Calculated properties

Within DFT (r2SCAN), LaScRuO$_6$ [P312] is found to have a 11 component of the elastic stiffness tensor in Voigt notation of 230 GPa, a 12 component of the elastic stiffness tensor in Voigt notation of 128 GPa, a 13 component of the elastic stiffness tensor in Voigt notation of 98.4 GPa, a 33 component of the elastic stiffness tensor in Voigt notation of 151 GPa, a 44 component of the elastic stiffness tensor in Voigt notation of 52.1 GPa and a 15 component of the elastic stiffness tensor in Voigt notation of -18.6 GPa.

Within DFT (r2SCAN), Sr4Zr4O11 [P1] is found to have a 11 component of the elastic stiffness tensor in Voigt notation of 238 GPa, a 12 component of the elastic stiffness tensor in Voigt notation of 96.8 GPa, a 13 component of the elastic stiffness tensor in Voigt notation of 93.7 GPa, a 22 component of the elastic stiffness tensor in Voigt notation of 229 GPa, a 23 component of the elastic stiffness tensor in Voigt notation of 79.6 GPa and a 33 component of the elastic stiffness tensor in Voigt notation of 275 GPa.

Within DFT (r2SCAN), LaNi$_2$Al$_5$ [Immm] is found to have a 44 component of the elastic stiffness tensor in Voigt notation of 58.7 GPa, a 55 component of the elastic stiffness tensor in Voigt notation of 70.9 GPa and a 66 component of the elastic stiffness tensor in Voigt notation of 91.8 GPa.

Within DFT (r2SCAN), Y$_8$CoCu$_2$ [C2/m] is found to have a 11 component of the elastic stiffness tensor in Voigt notation of 80.0 GPa, a 12 component of the elastic stiffness tensor in Voigt notation of 33.9 GPa, a 13 component of the elastic stiffness tensor in Voigt notation of 40.9 GPa, a 22 component of the elastic stiffness tensor in Voigt notation of 87.8 GPa, a 23 component of the elastic stiffness tensor in Voigt notation of 33.8 GPa and a 33 component of the elastic stiffness tensor in Voigt notation of 83.7 GPa.

Within DFT (r2SCAN), YAuO$_3$ [P2$_1$/m] is found to have a 44 component of the elastic stiffness tensor in Voigt notation of 79.9 GPa, a 55 component of the elastic stiffness tensor in Voigt notation of 46.9 GPa, a 66 component of the elastic stiffness tensor in Voigt notation of 52.3 GPa, a 15 component of the elastic stiffness tensor in Voigt notation of 33.6 GPa, a 25 component of the elastic stiffness tensor in Voigt notation of 11.3 GPa and a 35 component of the elastic stiffness tensor in Voigt notation of 76.7 GPa.

AgHg$_2$AlSe$_4$ [I-42m] was studied in r2SCAN+rVV10, where its 11 component of the elastic stiffness tensor in Voigt notation equals 69.6 GPa, its 12 component of the elastic stiffness tensor in Voigt notation equals 51.0 GPa, its 13 component of the elastic stiffness tensor in Voigt notation equals 51.0 GPa, its 33 component of the elastic stiffness tensor in Voigt notation equals 63.9 GPa, its 44 component of the elastic stiffness tensor in Voigt notation equals 19.6 GPa and its 66 component of the elastic stiffness tensor in Voigt notation equals 21.6 GPa.

BaLaPd$_2$Sn$_4$ [Amm2] was studied in DFT (r2SCAN), where its 11 component of the elastic stiffness tensor in Voigt notation equals 117 GPa, its 12 component of the elastic stiffness tensor in Voigt notation equals 35.0 GPa, its 13 component of the elastic stiffness tensor in Voigt notation equals 65.3 GPa, its 22 component of the elastic stiffness tensor in Voigt notation equals 93.2 GPa, its 23 component of the elastic stiffness tensor in Voigt notation equals 51.9 GPa and its 33 component of the elastic stiffness tensor in Voigt notation equals 106 GPa.

MoIn4 [Im-3m] was studied in DFT (r2SCAN), where its 11 component of the elastic stiffness tensor in Voigt notation equals 137 GPa, its 12 component of the elastic stiffness tensor in Voigt notation equals 48.0 GPa and its 44 component of the elastic stiffness tensor in Voigt notation equals 58.9 GPa.